Q: What does ωB97M-V/SMD//B3LYP-D4 give for the first intermediate in the aqueous cleavage of the Si-Ge bond of SiH-Ge at a corner of a ten-atom cage cut from silicon and capped with H, as on a (111) face, with Si elsewhere (a cluster model of SiGe) by water (3 further explicit waters, in pure water, associative path; at this point: adduct)?
A: The Si(central)–Ge(leaving) Wiberg index is 0.39, the central Si atomic charge (IAO) is 0.55 e, the IAO charge on the leaving Ge is -0.27 e and the Wiberg bond index of the newly formed Si–O bond is 0.51.

Task: estimate the ωB97M-V/SMD//B3LYP-D4 result for the first intermediate in the aqueous cleavage of the Si-Ge bond of SiH(GeH₃)(OH)-GeH₃ (a cluster model of SiGe) by OH⁻ with N(CH₃)₄⁺ (3 further explicit waters, etchant at 1 mol/L, its parts already together, associative path; at this point: adduct).
Answer: Si(central)–Ge(leaving) Wiberg index 0.68, central Si atomic charge (IAO) 1.00 e and IAO charge on the leaving Ge -0.04 e